NiAl (nickel monoaluminide) (space group Pm-3m), silver diffusion via vacancies, replacing nickel, with a nickel-site vacancy as its partner by PBEsol on r2SCAN geometries (remark: the same calculation in r2SCAN missed its lab check; an upper bound) => activation energy for diffusion with a frozen-in vacancy concentration 2.57 eV